| compound | space group | system | method | remark | highest zone-center phonon frequency [cm⁻¹] |
|---|---|---|---|---|---|
| ordered Sc0.25In0.25Al0.5N | No. 82 | - | PET-OMAD-S (machine-learned potential) | without LO-TO splitting | 665 |
| MgNiTh2N4 | Pmm2 | - | PET-MAD-S 1.6 (machine-learned potential) | without LO-TO splitting | 602 |
| Au2Ga2Te3Se | C2 | -2.4% biaxial strain in the (001) plane | DFT (PBEsol) | without LO-TO splitting | 225 |
| Cu5Co | No. 65 | in the unit cell of PdCu5 | r2SCAN meta-GGA | without LO-TO splitting | 235 |
| LaCN2Cl | P21/m | - | DFT (PBEsol) | without LO-TO splitting | 2043 |
| Pd5CuTi2 | No. 139 | (001) plane strained biaxially by -3.6%, remaining dimensions unchanged | CHGNet 0.3.0 (machine-learned potential) | without LO-TO splitting | 257 |
| L12 Ni3Ti | - | - | PET-OMat-S (machine-learned potential) | without LO-TO splitting | 271 |
| FeMnLa2O6 | No. 148 | - | HSE06 hybrid DFT | without LO-TO splitting | 651 |